First-principles data

formula; space group; system; method; remark; result
L12 Pt₃Sn; Pm3̄m, No. 221; Ag substituting for Sn (Ag_Sn), 1 in 8; r²SCAN+SOC; -; substitution energy E_sub 1.32 eV
rhombohedral PtPdNi₂(112̄0); R3̄m, No. 166; 5.3 Å film; r2SCAN meta-GGA; -; "average nearest-neighbor distance ⟨dNN⟩ 2.471 Å; slab thickness between the outermost nuclei 4.160 Å; minimum distance between any two atoms 2.352 Å"
rhombohedral Sc₄Rh₂CoPd(101̄0); R3̄m, No. 166; 6.5 Å film; HSE06 hybrid DFT; doubtful: it includes the strain energy of another functional's geometry; specific surface energy 1.76 J/m2
tetragonal NbCoAl₅; P4/mmm, No. 123; neutral Nb-on-Co antisite (Nb_Co), 28-atom cell, from the pure elements; OFR2; doubtful: it includes the strain energy of another functional's geometry; defect formation enthalpy ΔHf 3.40 eV
Cs2BaSn2S4; C2/m; (010) surface, 8.3 Å film; r2SCAN meta-GGA; -; calculated minimum direct band gap 1.737 eV
La2Cu4Ga3Sn; C222; Si substituting for Ga (5-fold site), 1 in 9; N12; doubtful: it includes the strain energy of another functional's geometry; substitution energy E_sub -0.70 eV
hexagonal Ta₃Te₄; P6₃/m, No. 176; -; r2SCAN meta-GGA; -; near-Fermi-level density of states (DOS, window half-width ≈ 0.4 eV) 0.374 states/eV per atom
monoclinic MgPd₃P(010); P2₁/m, No. 11; 7.8 Å film; vdW-DF-C09; -; work function 4.44 eV
monoclinic Pd₅Sn(110); C2/m, No. 12; 10.8 Å film; HSE12; -; calculated VBM–CBM gap 0.00 eV
tetragonal LaYAuZn; P4mm, No. 99; neutral vacancy on the Y sublattice (V_Y), 32-atom cell; GGA-PBEsol; -; near-Fermi-level density of states (DOS, window half-width ≈ 0.4 eV) 0.837 states/eV per atom
orthorhombic ZnCdSe₂; Pmn2₁, No. 31; -; vdW-DF-cx; -; E_f -0.53 eV per atom
orthorhombic Ba₄Ti₃O₁₀; Fmm2, No. 42; H substituting for O (H_O) (site 2 of 4), 1 in 20; r²SCAN+rVV10; doubtful: the moment doesn't fit the electron count, so bands are partly filled on this k-mesh; "M_tot per cell 0.625 μB; maximum local spin moment 0.120 μB"
trigonal MoPd₂Au₂(101̄0); P3̄m1, No. 164; 4.8 Å film; GGA-PBEsol; -; work function 4.96 eV
orthorhombic In₂SnTeO₈; Cmmm, No. 65; Sb substituting for Sn (Sb_Sn), 1 in 4; HSE06 hybrid DFT; doubtful: it includes the strain energy of another functional's geometry; substitution energy E_sub 1.46 eV
triclinic MgCd₃Hg₃S₇; P1, No. 1; Al substituting for Cd (Al_Cd) (site 1 of 3), 1 in 6; DFT-LDA; -; "calculated largest energy gap near the Fermi level 0.450 eV; calculated gap between the highest occupied and lowest unoccupied levels 0.000 eV"
hexagonal Ca₂VIr₃(101̄0); P6₃/mmc, No. 194; 4.7 Å film; r2SCAN meta-GGA; -; "average nearest-neighbor distance ⟨dNN⟩ 2.669 Å; slab thickness between the outermost nuclei 3.774 Å; minimum distance between any two atoms 2.479 Å"